DFT results

| crystal | space group | case | theory | remark | result |
|---|---|---|---|---|---|
| VMn2Ga | Fm-3m | (110) surface, 6.1 Å film | r2SCAN | doubtful | D(E) averaged from about 0.2 eV below to about 0.2 eV above EF 0.579 states/eV per atom; spin polarization P close to the Fermi level -14.01 %; largest local magnetic moment (spin contribution) 3.896 μB |
| Sc₂PbZrO₆ | #146 | neutral vacancy on the O sublattice (site 1 of 2), supercell size: 30 atoms, reference: pure elements | r2SCAN+rVV10 | - | defect formation energy 6.48 eV |
| HfNb₅C₃N₃ | #156 | neutral antisite C on the N sublattice (site 2 of 3), 48-site supercell | LAK | - | D(E) averaged from about 0.4 eV below to about 0.4 eV above EF 0.309 states/eV per atom |
| Nb₃NiS₆ | #182 | Ga replacing Ni, 1 out of 4 | PBEsol+DMFT | - | highest long-lived on-site d-electron moment in the paramagnetic (PM) phase 0.660 μB; maximum equal-time d-shell moment 1.679 μB |
| SrMn₂F₆ | #162 | (101̄1) surface plane, d_slab = 10.5 Å | HSE06 | - | E_vac − E_CBM 2.02 eV |
| SrLa₄ | #139 | Ta replacing Sr, 1 out of 5 | PBEsol | - | a-axis length 3.676 angstrom; cell parameter along the c axis 25.60 angstrom; mean distance between the dopant and its 12 nearest neighbours 3.508 angstrom; volumetric strain based on volume per atom -5.586 % |
| CuAgHgSiS₄ | #7 | - | PET-OMat-S (machine-learned potential) | - | polycrystalline shear modulus in the Voigt-Reuss-Hill approximation 21.38 GPa; aggregate Young's modulus Y (VRH) 57.48 GPa; ω_max(Γ) of the simulation cell 485.8 cm^-1; formation energy referenced to the Pmn21 phases of Cu₂HgSiS₄ and Ag₂HgSiS₄ 3.537 meV per atom; Poisson's ratio from the Hill-averaged bulk and shear moduli 0.344; polycrystalline longitudinal sound velocity 4.176 km s⁻¹ |
| Ca2SiS4 | Fddd | (001) surface, 11.2 Å film | BLYP | - | ionization potential 5.64 eV |
| ZrVSnSe₆ | #8 | - | r2SCAN+D3(BJ) | - | average layer spacing d_avg 6.047 angstrom |
| La6As2SeS3 | C2/m | - | PBEsol | - | D(E) averaged from about 0.4 eV below to about 0.4 eV above EF 0.458 states/eV per atom |
| La₃Pd₅Si | #12 | Ag replacing Pd (12-fold site), 1 out of 20 | MS-B86bl | doubtful: it includes the strain energy of another functional's geometry | substitution energy 0.94 eV |
| Sc₂IrPtIn₄ | #38 | neutral vacancy on the Sc sublattice (next to 2 Ir), supercell size: 24 atoms, reference: pure elements | r2SCAN | - | defect formation energy 2.69 eV |
| BaLa₂SnO₆ | #14 | - | r2SCAN | - | harmonic average of the effective mass of holes over crystal directions 1.521 m_0 |
| C14 Laves phase Na₂Ba | #194 | neutral interstitial N atom, Ba-rich environment, 36 atoms per supercell | PET-OMAD-S (machine-learned potential) | - | defect formation energy -0.33 eV |
| BaOsF₆ | #166 | (112̄0) surface plane, d_slab = 11.3 Å | HISS | - | total magnetic moment per atom 0.25 μB/atom |
| Au₄In₃Sn₃Sb₂ | #8 | neutral vacancy on the Sb sublattice (site 2 of 2), 36-site supercell | vdW-DF-C09 | - | D(E) averaged from about 0.4 eV below to about 0.4 eV above EF 0.398 states/eV per atom |
| Rh₃Co₇ | #187 | - | HSE06 | doubtful: it includes the strain energy of another functional's geometry | formation enthalpy -0.08 eV atom⁻¹ |
| Cu₁₂AlAg₃ | #71 | - | PET-OMAD-S (machine-learned potential) | - | Debye temperature from elastic constants 316.4 K |
| Sr2Pd | I4/mcm | (100) surface, 3.7 Å film | HSE06 | doubtful: it includes the strain energy of another functional's geometry | E_surf 0.53 J m-2 |
| HfTi₂N₂ | #71 | - | r2SCAN | - | volume 12.3 A^3/atom |
| Ir₇Pt | #225 | neutral interstitial O atom, 32-site supercell | OFR2 | - | D(E) averaged from about 0.4 eV below to about 0.4 eV above EF 1.059 states/eV per atom |
| ZrTiB₄ | #191 | Nb replacing Ti, Nb doping level: 11.1% | PBEsol+DMFT | - | highest long-lived on-site d-electron moment in the paramagnetic (PM) phase 0.082 μB; maximum equal-time d-shell moment 1.671 μB |
| Sc₄Ni₅Zn | #123 | (110) surface plane, d_slab = 4.4 Å | r2SCAN | - | E_surf 1.32 J m-2 |
| CsCr5S8 | C2/m | - | r2SCAN | not the ground state | largest local magnetic moment (spin contribution) 2.927 μB |
| NiCuAl₂ | #225 | (110) surface plane, d_slab = 10.3 Å | OFR2 | doubtful: it includes the strain energy of another functional's geometry | E_surf 1.43 J m-2 |
| GaAl₂As₃ | #6 | neutral vacancy on the As sublattice (site 1 of 6), 24-site supercell | HSE06 | doubtful | calculated widest DOS gap near the Fermi level EF 0.325 eV; net μ_spin per cell 0.000 μB; largest local magnetic moment (spin contribution) 0.000 μB |
| SrPb₂Te₂Se | #5 | - | HSE06 | - | electron effective mass m* 0.20 m_0 |
| InGa₃Te₂Se₂ | #8 | freestanding sheet, 2-layer-thick film | MS0 | - | calculated energy band gap 0.76 eV |
| LaSc₂Rh₉ | #12 | Ni replacing Rh (12-fold site), 1 out of 27 | SevenNet-l3i5 (machine-learned potential) | - | substitution energy -0.04 eV |
| Ti₅IrGa₂ | #139 | (100) surface plane, d_slab = 4.5 Å | PBEsol | - | D(E) averaged from about 0.2 eV below to about 0.2 eV above EF 1.490 states/eV per atom |
| BaFeRhP₂ | #119 | (100) surface plane, d_slab = 5.8 Å | HSE06 | - | total magnetic moment per atom 0.47 μB/atom |
| Ca2Mg3La | P4/mmm | - | r2SCAN+D3(BJ) | - | D(E) averaged from about 0.4 eV below to about 0.4 eV above EF 0.879 states/eV per atom |